MACE-MPA-0 (machine-learned potential) run on Cd₆S₃Se₂Te [P3m1] finished: K0 = 43 GPa
optB88-vdW run on TaTiC₂ [P4/mmm] finished: K0 = 292 GPa
MACE-MPA-0 (machine-learned potential) run on Ni₄Bi₃Sb [P3̄m1], P3̄m1 ordering, 50% unlike pairs finished: K0 = 92 GPa
DFT-PBEsol run on galena (lead sulphide) [Fm3̄m] finished: K0 = 60 GPa [observed: bulk modulus = 58.6 GPa (galena, single crystal, 298 K, adiabatic)]
DFT (LDA) run on BCT-zinc(II) oxide finished: K0 = 146 GPa [observed: ZnO (wurtzite, P63mc): bulk modulus = 143 GPa]
r2SCAN+D3(BJ) run on Al₂TeSe [P6₃mc] finished: K0 = 27 GPa
PET-OMat-S (machine-learned potential) run on FeRhAl₂ [Fm3̄m], using the LiRhAl₂ cell parameters finished: K0 = 110 GPa
MACE-MPA-0 (machine-learned potential) run on Li₄CoZnIn₂ [R3m] finished: K0 = 46 GPa